transition-state theory on RPBE with PBEsol's prefactor gives an isolated Mo adatom on Cu(100) with 0.25 ML of Mo substituted into the surface layer (remark: not checked against measurements; the added element's arrangement is assumed; the prefactor is assumed, and may be tenfold off) a rate constant k_ex(25 °C) per path for exchange with a surface atom of 8e+08 s⁻¹, a rate constant k_ex(100 °C) per path for exchange with a surface atom of 4.8e+09 s⁻¹, a rate constant k_ex(250 °C) per path for exchange with a surface atom of 3.8e+10 s⁻¹ and a rate constant k_ex(400 °C) per path for exchange with a surface atom of 1.2e+11 s⁻¹.
transition-state theory on RPBE with r2SCAN+rVV10's prefactor gives a single Mo adatom on Mo(110) with Ge in a quarter of its top layer (remark: not checked against measurements; the added element's arrangement is assumed; the prefactor is assumed, and may be tenfold off) a rate constant k_ex(25 °C) per path for exchange with a surface atom of 2000 s⁻¹, a rate constant k_ex(100 °C) per path for exchange with a surface atom of 120000 s⁻¹, a rate constant k_ex(250 °C) per path for exchange with a surface atom of 1.4e+07 s⁻¹ and a rate constant k_ex(400 °C) per path for exchange with a surface atom of 1.9e+08 s⁻¹.
transition-state theory on r2SCAN+rVV10 with PBEsol's prefactor predicts that a single Mo adatom on W(110) with Co in a quarter of its top layer (remark: not checked against measurements; the added element's arrangement is assumed; the prefactor is assumed, and may be tenfold off) has a rate constant k_ex(25 °C) per path for exchange with a surface atom of 9.5e-23 s⁻¹, a rate constant k_ex(100 °C) per path for exchange with a surface atom of 8.2e-16 s⁻¹, a rate constant k_ex(250 °C) per path for exchange with a surface atom of 6.7e-08 s⁻¹ and a rate constant k_ex(400 °C) per path for exchange with a surface atom of 0.0016 s⁻¹.
transition-state theory on PBEsol with r2SCAN+rVV10's prefactor gives a single Co adatom on Ta(110) with Al in a quarter of its top layer (remark: not checked against measurements; the added element's arrangement is assumed; the prefactor is assumed, and may be tenfold off) a rate constant k_ex(25 °C) per path for exchange with a surface atom of 0.022 s⁻¹, a rate constant k_ex(100 °C) per path for exchange with a surface atom of 18 s⁻¹, a rate constant k_ex(250 °C) per path for exchange with a surface atom of 36000 s⁻¹ and a rate constant k_ex(400 °C) per path for exchange with a surface atom of 2.4e+06 s⁻¹.